First-principles data

When RbHg2F5 (Cmcm) is calculated with r2SCAN meta-GGA, the ΔE(VB1–VB2) is 0.31 eV.